Calculated properties

Crystal  Symmetry  experiment  Functional  Result
GaTa3O9  Pmc21  -  HSE06, with a core hole and no reference  mean O 1s core-level binding energy from HSE06 core-hole calculations 526.81 eV
Pb3O4  Pbam, #55  Pb3O4 (red lead, P42/mbc): band gap 2.25 eV  HSE06  computed band gap 1.87 eV